First-principles data

When Ba3Bi4O (P21/c) is calculated with r2SCAN+rVV10, the shear modulus is 11.4 GPa, the elastic modulus (E) is 30.3 GPa, the Poisson's ratio (μ) is 0.33, the ρ is 7.38 g/cm³, the bulk modulus B is 28.3 GPa and the universal anisotropy factor AU is 1.1.
When CuLa2O10Ti3 (I-4m2) is calculated with DFT (r2SCAN), the log-log slope of magnetic moment versus volume is 1.22 and the bulk modulus B is 134 GPa.
We ran r2SCAN shifted to the HSE06 gap on CoMo2S4 (C2/c) and found that its refractive index n for 589 nm light polarised at 43° to the c axis is 2.87, its n(589 nm) at 17° from the a axis is 4.29 and its n (E ∥ b, λ = 589 nm) is 4.99.
We ran DFT (r2SCAN) on NdZn2 (Imma) (remark: 4f levels left out) and found that its calculated band-gap energy is 0.00 eV.
When S2TeTi2 (P21/m) is calculated with DFT (r2SCAN), the Drude plasma frequency is 1.38 eV, the root-mean-square Fermi velocity is 2.01 ×10⁵ m/s, the figure of merit ρ0λ is 54.1 ×10⁻¹⁶ Ω m², the minimum unscreened plasma frequency is 0.39 eV, the maximum plasma energy ħω_p is 2.04 eV and the electrical resistivity times electron mean free path (ρ·λ) for transport along the best axis is 25.7 ×10⁻¹⁶ Ω m².
When Mo6Nb2W (C2/m) is calculated with DFT (r2SCAN), the imaginary part of the dielectric constant due to interband transitions at 0.5 eV is 36, the imaginary part of the dielectric constant due to interband transitions at 0.75 eV is 24, the imaginary part of the dielectric constant due to interband transitions at 1 eV is 32, the imaginary part of the dielectric constant due to interband transitions at 1.25 eV is 35, the imaginary part of the dielectric constant due to interband transitions at 1.5 eV is 34 and the imaginary part of the dielectric constant due to interband transitions at 2 eV is 28.
We ran DFT (r2SCAN) on CrPdS2 (P63/mmc) and found that its bulk modulus is 88 GPa.
We ran r2SCAN+rVV10 on C10H12N2O2 (P21) and found that its C 2p electron count per atom (filled states) is 2.7, its band center ε_2p − E_VBM of occupied C states is -5.66 eV, its H 1s electron count per atom (filled states) is 0.7, its band center ε_1s − E_VBM of occupied H states is -5.93 eV, its O 2p electron count per atom (filled states) is 4.5 and its band center ε_2p − E_VBM of occupied O states is -4.11 eV.
When CuGaMgNi (F-43m) is calculated with DFT (r2SCAN), the imaginary part of the dielectric constant due to interband transitions at 3 eV is 16 and the imaginary part of the dielectric constant due to interband transitions at 5 eV is 8.2.
When In3PdPt2Zr3 (P-62m) is calculated with DFT (r2SCAN), the mean atomic volume is 19.5 A^3/atom.
We ran r2SCAN+rVV10 on As2AuBa6P (P21/c) and found that its electric field gradient (EFG) Vzz at arsenic nuclei is 4.76 ×10²¹ V/m², its quadrupole asymmetry parameter for arsenic is 0.57, its magnitude of CQ(As) is 35.8 MHz, its maximum arsenic nuclear quadrupole resonance (NQR) frequency is 18.9 MHz, its electric field gradient (EFG) Vzz at phosphorus nuclei is 2.47 ×10²¹ V/m² and its quadrupole asymmetry parameter for phosphorus is 0.15.
We ran hybrid DFT (HSE06) on Cr2MnScSe6 (R3) and found that its calculated single-spin-channel band gap is 2.17 eV.
We ran DFT (r2SCAN) on ordered Ta0.5Nb0.5Ir (P4/mmm) and found that its formation energy is -0.62 eV per atom.
We ran DFT (r2SCAN) on AlCoFeGa (Pmmm) and found that its average QTAIM atomic volume of Fe is 14.8 Å³, its average QTAIM atomic volume of Co is 14.7 Å³, its average QTAIM atomic volume of Ga is 12.6 Å³ and its average QTAIM atomic volume of Al is 5.8 Å³.
We ran DFT (r2SCAN) on InPF6 (R-3m) and found that its electric field gradient (EFG) Vzz at indium nuclei is 1.13 ×10²¹ V/m², its quadrupole asymmetry parameter for indium is 0.00, its magnitude of CQ(In) is 21.1 MHz, its maximum indium nuclear quadrupole resonance (NQR) frequency is 3.52 MHz, its electric field gradient (EFG) Vzz at phosphorus nuclei is -0.068 ×10²¹ V/m² and its quadrupole asymmetry parameter for phosphorus is 0.00.
When NbPd6Pt2 (C2/m) is calculated with DFT (r2SCAN), the Nb 4d PDOS at EF (states/eV/Nb atom) is 0.54, the Pd 4d PDOS at EF (states/eV/Pd atom) is 0.61 and the Pt 5d PDOS at EF (states/eV/Pt atom) is 0.70.
When the 193Ir Mössbauer resonance in Ca2Ga3Ir4Zr (P-4m2) is calculated with DFT (r2SCAN), the average isomer shift relative to Ir metal is 0.77 mm/s.
When Ag14AuPd (Amm2) is calculated with DFT (r2SCAN), the Pd 4d electron count per atom (filled states) is 9.6, the centroid of the occupied Pd 4d PDOS (EF = 0) is -2.15 eV, the Ag 4d electron count per atom (filled states) is 9.9, the centroid of the occupied Ag 4d PDOS (EF = 0) is -4.68 eV, the Au 5d electron count per atom (filled states) is 9.8 and the centroid of the occupied Au 5d PDOS (EF = 0) is -4.27 eV.
We ran DFT (r2SCAN) on Mn2CrGeSe6 (R3) and found that its stiffness coefficient c15 is -1.9 GPa.
When Ti6Al2O (Fm-3m) is calculated with DFT (r2SCAN), the real part of the dielectric function at 633 nm is 3.5 and the optical dielectric constant (imaginary part, 633 nm) is 16.
When Ba2Cu2IrO6 (C2/m) is calculated with r2SCAN+U, the electric field gradient (EFG) Vzz at barium nuclei is -3.19 ×10²¹ V/m², the quadrupole asymmetry parameter for barium is 0.33, the magnitude of CQ(Ba) is 18.2 MHz, the maximum barium nuclear quadrupole resonance (NQR) frequency is 9.28 MHz, the electric field gradient (EFG) Vzz at copper nuclei is 13.2 ×10²¹ V/m² and the quadrupole asymmetry parameter for copper is 0.09.
We ran r2SCAN+rVV10 on Cs2Te3Ti (Cmcm) and found that its electric field gradient (EFG) Vzz at cesium nuclei is 6.08 ×10²¹ V/m², its quadrupole asymmetry parameter for cesium is 0.59, its magnitude of CQ(Cs) is 0.505 MHz, its maximum cesium nuclear quadrupole resonance (NQR) frequency is 0.104 MHz, its electric field gradient (EFG) Vzz at titanium nuclei is -1.34 ×10²¹ V/m² and its quadrupole asymmetry parameter for titanium is 0.61.
When Ge2MgNd2 (P4/mbm) is calculated with hybrid DFT (HSE06) (remark: 4f levels left out), the calculated band-gap energy is 0.00 eV.
We ran DFT (r2SCAN) on lutetium oxysulfide (P-3m1) and found that its electric field gradient (EFG) Vzz at lutetium nuclei is 3.26 ×10²¹ V/m², its quadrupole asymmetry parameter for lutetium is 0.00, its magnitude of CQ(Lu) is 275 MHz, its maximum lutetium nuclear quadrupole resonance (NQR) frequency is 59.0 MHz, its electric field gradient (EFG) Vzz at oxygen nuclei is -1.71 ×10²¹ V/m² and its quadrupole asymmetry parameter for oxygen is 0.00.